First-principles data

[HSE06 (partly with r2SCAN force constants) + T-matrix and Boltzmann transport] monoclinic HfO2 (space group P21/c), N on O's site, threefold O site, charge +4, 1 unpaired electron, N relaxed off the site, like an interstitial beside a vacancy, no free-carrier scattering, 1e20 defects/cm³, averaged over directions (remark: the same calculation in r2SCAN missed its lab check on dopants that give free carriers; the defect's scattering is probably a little low; leaves out scattering by the defect's spin or reorientation; the host's anharmonic force constants fit less well than usual): lattice thermal conductivity at 300 K (with only the defect's force-constant change) = 9.49 W/(m K)
[PBEsol (partly with r2SCAN force constants) + T-matrix and Boltzmann transport] GaSb-I, H in an interstitial position (H_i), charge +1, no free-carrier scattering, 1e20 defects/cm³ (remark: the same calculation in r2SCAN missed its lab check on dopants that give free carriers; the defect's scattering is probably a little low; the host's gap nearly or wholly closes in this functional; rough, as an atom is too loosely held to be harmonic): lattice thermal conductivity at 300 K (free paths limited by boundaries to 20 nm) = 3.49 W/(m K), lattice thermal conductivity at 300 K (free paths limited by boundaries to 100 nm) = 6.80 W/(m K), lattice thermal conductivity at 300 K (free paths limited by boundaries to 1000 nm) = 11.9 W/(m K)
[HSE06 (partly with r2SCAN force constants) + T-matrix and Boltzmann transport] wurtzite InN (space group P63mc), Si at the In position (Si_In), charge +1, no free-carrier scattering, 1e20 defects/cm³, averaged over directions (remark: the same calculation in r2SCAN missed its lab check on dopants that give free carriers): lattice thermal conductivity at 300 K (with only the defect's mass change) = 78.7 W/(m K)
[r2SCAN + T-matrix and Boltzmann transport] 4H-SiC, Ir at the C position (Ir_C), 4H polytype, quasi-cubic (k) C site, charge -1, Ir relaxed off the site, no free-carrier scattering, 1e20 defects/cm³ (remark: this method missed its lab check on dopants that give free carriers; the defect's scattering is probably a little low): lattice thermal conductivity at 300 K (perpendicular to c) = 116 W/(m K), lattice thermal conductivity at 300 K (along c) = 105 W/(m K)
[r2SCAN + T-matrix and Boltzmann transport] wurtzite GaN (space group P63mc), interstitial B, charge +1, no free-carrier scattering, 1e20 defects/cm³, averaged over directions (remark: this method missed its lab check on dopants that give free carriers; the defect's scattering is probably a little low): lattice thermal conductivity at 300 K (with only the defect's force-constant change, as if it had no mass) = 126 W/(m K)
[HSE06 (partly with r2SCAN force constants) + T-matrix and Boltzmann transport] Si-I, Br on a lattice site (Br_Si), charge +2, 1 unpaired electron, no free-carrier scattering (remark: the same calculation in r2SCAN missed its lab check on dopants that give free carriers; leaves out scattering by the defect's spin or reorientation; from a small supercell, whose images affect the defect strongly; rough, as an atom is too loosely held to be harmonic): lattice thermal conductivity at 300 K (1e17 defects/cm³) = 172 W/(m K), lattice thermal conductivity at 300 K (1e18 defects/cm³) = 161 W/(m K), lattice thermal conductivity at 300 K (1e19 defects/cm³) = 122 W/(m K), lattice thermal conductivity at 300 K (1e20 defects/cm³) = 58.5 W/(m K)
[r2SCAN + T-matrix and Boltzmann transport] zincblende InP, As at the In position (As_In), charge +1, 1 unpaired electron, no free-carrier scattering, 1e20 defects/cm³ (remark: this method missed its lab check on dopants that give free carriers; the defect's scattering is probably a little low; leaves out scattering by the defect's spin or reorientation): lattice thermal conductivity at 300 K (free paths limited by boundaries to 20 nm) = 3.58 W/(m K), lattice thermal conductivity at 300 K (free paths limited by boundaries to 100 nm) = 7.00 W/(m K), lattice thermal conductivity at 300 K (free paths limited by boundaries to 1000 nm) = 11.6 W/(m K)
[HSE06 (partly with r2SCAN force constants) + T-matrix and Boltzmann transport] diamond (C), Se on a lattice site (Se_C), charge +1, 1 unpaired electron, no free-carrier scattering, 1e20 defects/cm³ (remark: the same calculation in r2SCAN missed its lab check on dopants that give free carriers; leaves out scattering by the defect's spin or reorientation; from a small supercell, whose images affect the defect strongly): lattice thermal conductivity at 300 K (with only the defect's mass change) = 642 W/(m K), lattice thermal conductivity at 300 K (with only the defect's force-constant change) = 532 W/(m K)
[HSE06 (partly with r2SCAN force constants) + T-matrix and Boltzmann transport] bixbyite In2O3 (space group Ia-3), Cr on In's site, C2-symmetric In site, neutral, 3 unpaired electrons (remark: the same calculation in r2SCAN missed its lab check; leaves out scattering by the defect's spin or reorientation): lattice thermal conductivity at 300 K (1e17 defects/cm³) = 12.8 W/(m K), lattice thermal conductivity at 300 K (1e18 defects/cm³) = 12.8 W/(m K), lattice thermal conductivity at 300 K (1e19 defects/cm³) = 12.7 W/(m K), lattice thermal conductivity at 300 K (1e20 defects/cm³) = 12.3 W/(m K), lattice thermal conductivity at 300 K (1e21 defects/cm³) = 9.92 W/(m K)
[PBEsol (partly with r2SCAN force constants) + T-matrix and Boltzmann transport] monoclinic Ga2O3, Ni in an interstitial position (Ni_i), charge +2, 2 unpaired electrons, no free-carrier scattering, 1e20 defects/cm³, averaged over directions (remark: the same calculation in r2SCAN missed its lab check on dopants that give free carriers; the defect's scattering is probably a little low; leaves out scattering by the defect's spin or reorientation): lattice thermal conductivity at 300 K (free paths limited by boundaries to 20 nm) = 4.58 W/(m K), lattice thermal conductivity at 300 K (free paths limited by boundaries to 100 nm) = 6.94 W/(m K), lattice thermal conductivity at 300 K (free paths limited by boundaries to 1000 nm) = 10.4 W/(m K)
[PBEsol (partly with r2SCAN force constants) + T-matrix and Boltzmann transport] alpha-Al2O3 (space group R-3c), Bi on Al's site, charge +2, no free-carrier scattering, 1e20 defects/cm³ (remark: the same calculation in r2SCAN missed its lab check on dopants that give free carriers; the defect's scattering is probably a little low; may not be converged in the phonon mesh): lattice thermal conductivity at 300 K (perpendicular to c) = 23.1 W/(m K), lattice thermal conductivity at 300 K (along c) = 23.5 W/(m K)
[r2SCAN + T-matrix and Boltzmann transport] β-Si3N4 (space group P63/m), As on N's site, 6h N site, charge -2, As relaxed off the site, no free-carrier scattering, 1e20 defects/cm³, averaged over directions (remark: this method missed its lab check on dopants that give free carriers; may not be converged in the phonon mesh; this method makes the pure crystal's conductivity far too high): lattice thermal conductivity at 300 K (with only the defect's mass change) = 99.6 W/(m K)
[PBEsol (partly with r2SCAN force constants) + T-matrix and Boltzmann transport] zinc-blende GeSi (space group F-43m), Au on Ge's site, ordered model, charge +1, no free-carrier scattering (remark: the same calculation in r2SCAN missed its lab check on dopants that give free carriers; rough, as its electronic state depends on the k-points; the real, disordered material conducts heat much less well; the force constants are rough): lattice thermal conductivity at 300 K (1e17 defects/cm³) = 105 W/(m K), lattice thermal conductivity at 300 K (1e18 defects/cm³) = 89.3 W/(m K), lattice thermal conductivity at 300 K (1e19 defects/cm³) = 54.6 W/(m K), lattice thermal conductivity at 300 K (1e20 defects/cm³) = 20.9 W/(m K)
[PBEsol (partly with r2SCAN force constants) + T-matrix and Boltzmann transport] zincblende GaAs, Pt in an interstitial position (Pt_i), neutral, 1e20 defects/cm³ (remark: the same calculation in r2SCAN missed its lab check; rough, as an atom is too loosely held to be harmonic): lattice thermal conductivity at 300 K (free paths limited by boundaries to 20 nm) = 4.36 W/(m K), lattice thermal conductivity at 300 K (free paths limited by boundaries to 100 nm) = 7.45 W/(m K), lattice thermal conductivity at 300 K (free paths limited by boundaries to 1000 nm) = 10.6 W/(m K)
[HSE06 (partly with r2SCAN force constants) + T-matrix and Boltzmann transport] ZnInGaO4 (space group R3m), Co on Ga's site, ordered model, neutral, 2 unpaired electrons, 1e20 defects/cm³ (remark: the same calculation in r2SCAN missed its lab check; leaves out scattering by the defect's spin or reorientation; the real, disordered material conducts heat much less well): lattice thermal conductivity at 300 K (along c) = 17.6 W/(m K)
[PBEsol (partly with r2SCAN force constants) + T-matrix and Boltzmann transport] diamond-cubic Ge (space group Fd-3m), I on Ge's site, charge +1, no free-carrier scattering (remark: the same calculation in r2SCAN missed its lab check on dopants that give free carriers; rough, as it's largely extrapolated to long waves; rough, as its electronic state depends on the k-points; the host's gap nearly or wholly closes in this functional; the force constants are rough): lattice thermal conductivity at 300 K (1e21 defects/cm³) = 7.89 W/(m K)